Ni₁₂InSi₃ (space group P4/mmm) by SevenNet-0 (machine-learned potential) => B0 188 GPa
GaBSb₂ (space group P-4m2) by r2SCAN => B0 73 GPa
TaZrW2C4 (space group P2/m) by PBEsol => B0 340 GPa
Hf₄Mo (space group C2/m) by PET-OMAD-S (machine-learned potential) => B0 99 GPa
Be₈HfSc₃ (space group Fmmm) by PET-MAD-S 1.6 (machine-learned potential) => B0 87 GPa
CoPtNi₂ (space group P4/mmm) by PET-OMat-S (machine-learned potential) => B0 183 GPa
Fe3Co2PdNi6 (space group Pm) by PET-OMat-S (machine-learned potential) => B0 173 GPa
Ga₄B₃N₇ (space group R3) by MACE-MPA-0 (machine-learned potential) => B0 216 GPa
YbIn₂O₄ (space group C2/m) by PET-OMat-S (machine-learned potential) => B0 106 GPa
ZrCoNi (space group Cmcm), on the lattice of TaCoNi by PBEsol => B0 262 GPa
SnTe2 (space group Pa-3) by PET-OMat-S (machine-learned potential) => B0 30 GPa
RbK₂Cu₃Sb₂ (space group R-3m) by HSE06 => B0 20 GPa